Computed values

Task: estimate the r2SCAN result for hexagonal La-Pd-Pt-In compound LaPdPtIn (P-6m2, no. 187).
Answer: field gradient Vzz (Pt) 15.4 ×10²¹ V/m² and field gradient's asymmetry (Pt) 0.00

Task: estimate the r2SCAN result for orthorhombic strontium rhodium iridium nitride (Sr2RhIrN2) (Pmmm, no. 47).
Answer: field gradient Vzz (Ir) -58.1 ×10²¹ V/m², field gradient's asymmetry (Ir) 0.01, quadrupole coupling size (Ir) 1147 MHz and highest NQR line (Ir) 574 MHz